Simulation summary

Q: What does rev-vdW-DF2 give for the conversion of adsorbed CH<sub>3</sub>CH(CH<sub>3</sub>)NCHCNC(CH<sub>2</sub>)CH<sub>2</sub> and adsorbed oxygen into adsorbed CH<sub>3</sub>CH(CH<sub>2</sub>)NCHCNC(CH<sub>2</sub>)CH<sub>2</sub> and adsorbed OH on Ni(111) (remark: this method missed its lab check)?
A: The activation energy relative to the separately adsorbed reactants is 1.46 eV.

Task: estimate the rev-vdW-DF2 result for the reaction H2O* + Cl* → HCl* + OH* on Si/Ti-terminated C54-TiSi2(131) (axes a < b < c) (remark: this method missed its lab check; freeing the products takes more than this barrier; a reactant or product has no intact minimum).
Answer: activation energy relative to the separately adsorbed reactants 1.31 eV

Q: What does optB88-vdW//rev-vdW-DF2 give for the reaction Ir(acac)(CO)2* + O* → Ir(acac)(CO)* + CO2* on Ir(211) (acac: acetylacetonate) (remark: the same calculation in rev-vdW-DF2 missed its lab check; only an estimate, as no saddle converged)?
A: The activation energy relative to the separately adsorbed reactants is 1.84 eV.

Q: What does optB88-vdW//rev-vdW-DF2 give for the conversion of adsorbed CH<sub>2</sub>CH(C)O and adsorbed oxygen into adsorbed CHCH(C)O and adsorbed OH on Rh(211) (remark: the same calculation in rev-vdW-DF2 missed its lab check)?
A: The activation energy relative to the separately adsorbed reactants is 1.66 eV.

Task: estimate the optB88-vdW//rev-vdW-DF2 result for conversion of surface-bound cyclo[CCCH<sub>2</sub>CH<sub>2</sub>CHCHCH<sub>2</sub>CH<sub>2</sub>] to cyclo[CCCH<sub>2</sub>CH<sub>2</sub>CHCHCH<sub>2</sub>CH] by O adatoms, with OH* as co-product, on Ru(0001) (remark: the same calculation in rev-vdW-DF2 missed its lab check).
Answer: activation energy relative to the separately adsorbed reactants 1.54 eV

Q: What does RPBE//rev-vdW-DF2 give for the reaction WH2Cp2* + O* → WH2(cyclo[CCHCHCHCH])(Cp)* + OH* on W(110) (remark: the barrier may be far too high, as the path may not begin at the reactant's lowest pose)?
A: The activation energy relative to the separately adsorbed reactants is 1.96 eV.

Task: estimate the rev-vdW-DF2 result for the reaction CoCl* + H* → Co* + HCl* on Si-terminated CoSi2(111) precovered with 8.1 Cl per nm² (1.12 nm² surface supercell) (remark: this method missed its lab check on clean surfaces' barriers; the layer rearranges into a higher form than its reference, and a lower one may exist; the surface itself rearranges; only an estimate, as no saddle converged).
Answer: activation energy relative to the separately adsorbed reactants 1.16 eV

Task: estimate the r2SCAN+rVV10//rev-vdW-DF2 result for the conversion of adsorbed N<sub>2</sub>H<sub>4</sub> and adsorbed oxygen into adsorbed NH<sub>2</sub>NH and adsorbed OH on Mo(110) (remark: the same calculation in rev-vdW-DF2 missed its lab check; the barrier may be too low, as DFT didn't follow the whole path).
Answer: activation energy relative to the separately adsorbed reactants 0.74 eV

Task: estimate the RPBE//rev-vdW-DF2 result for the reaction Cu(acac)2* + H* → Cu(acac)* + Hacac* on Al-terminated θ-CuAl2(001) (Hacac: acetylacetone (enol), acac: acetylacetonate) (remark: a bond is so stretched that an adsorbate may be little more than its pieces; the barrier may be far too high, as the path may not begin at the reactant's lowest pose).
Answer: activation energy relative to the separately adsorbed reactants 2.06 eV

Q: What does RPBE//rev-vdW-DF2 give for the surface step TaI5* + AlCl3* → AlCl3I* + TaI4* on the aluminum-terminated (110) face of Al3Ta (remark: close to its periodic image, so may depend on the cell's size; further bonds break past the saddle)?
A: The activation energy relative to the separately adsorbed reactants is 0.95 eV.

Task: estimate the rev-vdW-DF2 result for the conversion of adsorbed CH<sub>2</sub>CH and adsorbed oxygen into adsorbed CH<sub>2</sub>C and adsorbed OH on Pt(111) (remark: this method missed its lab check).
Answer: activation energy relative to the separately adsorbed reactants 1.37 eV

Task: estimate the optB88-vdW//rev-vdW-DF2 result for the conversion of adsorbed CH<sub>2</sub>CH and adsorbed oxygen into adsorbed CH<sub>2</sub>C and adsorbed OH on Co(0001) (remark: the same calculation in rev-vdW-DF2 missed its lab check).
Answer: activation energy relative to the separately adsorbed reactants 1.06 eV